First-principles data

compound & symmetry & theory & mean phonon frequency (Cu) [cm-1] & mean phonon frequency (Be) [cm-1] & mean phonon frequency (Si) [cm-1] & mean phonon frequency (Se) [cm-1] \\
\hline
Cu2BeSiSe4 & I-42m & DFT (r2SCAN) & 129 & 414 & 344 & 166 \\